| crystal | symmetry | theory | lightness (L*) | CIELAB a* | colour coordinate b* | C* value in CIELAB color space |
|---|---|---|---|---|---|---|
| Cu$_2$AgSn | Fm$\bar{3}$m, no. 225 | DFT (r2SCAN) | 82 | -4 | -2 | 4 |
| ErNiGe | Pnma, no. 62 | DFT (r2SCAN) | 73 | 2 | 5 | 5 |
| AgPdSe$_4$ | P2/c, no. 13 | DFT (r2SCAN) | 71 | -1 | -1 | 1 |
| Pd$_5$CdAl$_4$ | P4/mmm, no. 123 | DFT (r2SCAN) | 82 | 6 | 41 | 41 |
| HgAs$_2$ | C2/m, no. 12 | r²SCAN+rVV10 | 71 | -1 | 0.00 | 1 |
| Zr$_6$AgAs$_2$ | P$\bar{6}$2m, no. 189 | DFT (r2SCAN) | 79 | -1 | 6 | 6 |
| Pd$_5$CuAl$_6$ | Cmmm, no. 65 | DFT (r2SCAN) | 68 | 32 | -2 | 32 |
| Ca2NiZn | Amm2 | DFT (r2SCAN) | 81 | 0.00 | 3 | 3 |
| CaMg$_2$CuAu$_4$ | R$\bar{3}$m, no. 166 | DFT (r2SCAN) | 87 | 2 | 10 | 10 |
| Ca3Pd2Zn2P4 | P-3m1 | DFT (r2SCAN) | 63 | 7 | 2 | 8 |
| HfZrCo$_2$ | P4/mmm, no. 123 | DFT (r2SCAN) | 72 | 2 | -5 | 6 |
| Ta$_5$Mo | P2/m, no. 10 | DFT (r2SCAN) | 76 | 1 | -1 | 1 |
| Ca2RhGa3 | R-3m | DFT (r2SCAN) | 79 | 4 | 5 | 6 |
| LaAu$_2$Ga$_2$ | I4/mmm, no. 139 | DFT (r2SCAN) | 80 | -5 | 12 | 13 |
| YAuBi2 | P4/nmm | r²SCAN+rVV10 | 85 | -2 | 3 | 3 |
| RuIr$_5$B$_4$ | C2/m, no. 12 | DFT (r2SCAN) | 77 | 1 | 6 | 6 |